- amorphous As17Ge11Si10Se62: r²SCAN+rVV10 (remark: a learned potential made the glass) harmonic specific heat at 500 K 0.334 J/g·K, harmonic specific heat at 600 K 0.337 J/g·K
- amorphous Ga–Ge–Se (5 at.% Ga, 20 at.% Ge and 75 at.% Se): r²SCAN+rVV10 (remark: a learned potential made the glass) harmonic specific heat at 500 K 0.316 J/g·K, harmonic specific heat at 600 K 0.318 J/g·K